Simulation summary

Task: estimate the PET-OMat-S+D3(BJ) (machine-learned potential) result for hexagonal ordered GaSe0.5S0.5 (#187) (ε_biax = -1% in the (0001) plane).
Answer: energy relative to the unstrained structure 1.915 meV atom⁻¹ and average in-plane stress (tensile positive) -1.355 GPa

Task: estimate the Vashishta (force field) result for zinc-blende indium(III) phosphide (ε_biax = -2% in the (001) plane).
Answer: energy relative to the unstrained structure 6.227 meV atom⁻¹ and average in-plane stress (tensile positive) -1.997 GPa

Task: estimate the PBE+D3(BJ) result for monoclinic ordered W0.5Mo0.5Se2 (#11) (+2.4% [100] uniaxial strain).
Answer: energy relative to the unstrained structure 6.434 meV atom⁻¹ and axial stress under uniaxial loading (tensile positive) 4.074 GPa

Q: What does rSCAN give for trigonal HgSiNP (#156) (-0.75% [11-20] uniaxial strain)?
A: The energy relative to the unstrained structure is 0.413 meV atom⁻¹ and the axial stress under uniaxial loading (tensile positive) is -0.989 GPa.

Task: estimate the rigid-ion Morse (force field) result for monoclinic titanium orthosilicate (#3) (-1.2% [010] uniaxial strain).
Answer: energy relative to the unstrained structure 0.628 meV atom⁻¹ and axial stress under uniaxial loading (tensile positive) -1.017 GPa

Q: What does MACE-MPA-0 (machine-learned potential) give for rhombohedral IrCo (#166) (+1.2% [0001] uniaxial strain)?
A: The energy relative to the unstrained structure is 2.324 meV atom⁻¹ and the axial stress under uniaxial loading (tensile positive) is 4.713 GPa.

Task: estimate the GFN1-xTB (tight binding) result for rhombohedral ordered Ga1.5Al0.5O3 (#146) (ε_biax = +4.5% in the (0001) plane).
Answer: energy relative to the unstrained structure 35.95 meV atom⁻¹ and average in-plane stress (tensile positive) 11.64 GPa

Task: estimate the CHGNet 0.3.0 (machine-learned potential) result for VNbSe4 (Cmmm) (+2% biaxial strain in the (001) plane, other dimensions held).
Answer: energy relative to the unstrained structure 8.401 meV atom⁻¹ and average in-plane stress (tensile positive) 2.550 GPa

Q: What does CHGNet 0.3.0 (machine-learned potential) give for cubic potassium niobium oxide (ε_biax = +2% in the (001) plane)?
A: The energy relative to the unstrained structure is 12.39 meV atom⁻¹ and the average in-plane stress (tensile positive) is 7.183 GPa.

Task: estimate the MACE-MPA-0 (machine-learned potential) result for an ultrathin sheet of MoReS4 (+1.2% in-plane biaxial strain).
Answer: energy relative to the unstrained structure 5.397 meV atom⁻¹ and average in-plane stress (tensile positive) 2.324 N/m

Q: What does SevenNet-l3i5 (machine-learned potential) give for orthorhombic RuCo5 (#38) (ε_biax = +3% in the (100) plane)?
A: The energy relative to the unstrained structure is 23.20 meV atom⁻¹ and the average in-plane stress (tensile positive) is 9.991 GPa.

Q: What does PET-MAD-S 1.6 (machine-learned potential) give for BaNiS2 (P4/nmm) (+2% uniaxial strain along [110])?
A: The energy relative to the unstrained structure is 3.628 meV atom⁻¹ and the axial stress under uniaxial loading (tensile positive) is 2.637 GPa.